Calculated properties

Crystal & Symmetry & System & Method & Remark & Result \\
\hline
GaVO4 & I41/amd & - & PBEsol & - & hole mass (harmonic mean over directions) 1.849 m_e; shear modulus (Hill average) 41.43 GPa; Young's modulus (Hill average) 115.7 GPa; median energy of the optical transitions 5.671 eV; Poisson's ratio (Hill average) 0.396 \\
WInO$_{4}$ & No. 164 & -2% (10$\bar{1}$0) biaxial strain & r²SCAN & doubtful & hole mass (harmonic mean over directions) 3.075 m_e \\
Hf$_{3}$ZrO$_{8}$ & No. 115 & - & SCAN & doubtful & hole mass (harmonic mean over directions) 1.246 m_e \\
Sc$_{3}$InO$_{6}$ & No. 146 & - & PBEsol & doubtful & hole mass (harmonic mean over directions) 2.242 m_e \\
SrIn2O4 & C2/m & on the lattice of SrBi2O4 & rev-vdW-DF2 & - & hole mass (harmonic mean over directions) 2.162 m_e \\
BaCaMnO$_{4}$ & No. 107 & - & r2SCAN+rVV10 & doubtful & hole mass (harmonic mean over directions) 1.373 m_e \\
CCl$_{3}$F$_{3}$Si & No. 12 & - & BEEF-vdW & doubtful & hole mass (harmonic mean over directions) 3.181 m_e \\
LiTlO & No. 186 & - & rVV10 & doubtful & hole mass (harmonic mean over directions) 1.743 m_e \\
Ga$_{5}$Al$_{2}$Sb$_{7}$ & No. 119 & - & PBEsol & - & hole mass (harmonic mean over directions) 0.061 m_e \\
HfZrPdS$_{6}$ & No. 1 & - & WC & doubtful & hole mass (harmonic mean over directions) 1.270 m_e \\
TlLaIn$_{2}$Cl$_{6}$ & No. 146 & - & r²SCAN & doubtful: it relaxed to a cell whose proportions differ from the given one's by over 8% & hole mass (harmonic mean over directions) 3.342 m_e; shear modulus (Hill average) 2.36 GPa; Young's modulus (Hill average) 6.50 GPa; elastic constant C11 25.02 GPa; elastic constant C12 20.36 GPa \\
monoclinic MgWO$_{4}$ & - & -0.75% axial strain in the [100] direction & mBJ & - & hole mass (harmonic mean over directions) 3.140 m_e \\
C$_{10}$H$_{10}$Cl$_{2}$ZnN$_{6}$O$_{2}$ & No. 2 & fixed C$_{10}$H$_{10}$Cl$_{2}$HgN$_{6}$O$_{2}$ cell & r2SCAN+D3(BJ)-ATM & - & hole mass (harmonic mean over directions) 3.123 m_e \\
Sr$_{3}$Bi$_{2}$Se$_{6}$ & No. 166 & - & r2SCAN+D3(BJ) & - & hole mass (harmonic mean over directions) 0.658 m_e \\
CHN$_{5}$O$_{3}$ & No. 9 & -2.4% axial strain along [001] at fixed cross-section & HSE06+D3 & doubtful & hole mass (harmonic mean over directions) 4.790 m_e \\
Cd$_{3}$Hg$_{2}$S$_{3}$Te$_{2}$ & No. 119 & - & r²SCAN & doubtful: the gap is so narrow that the bands may be inverted & hole mass (harmonic mean over directions) 0.108 m_e \\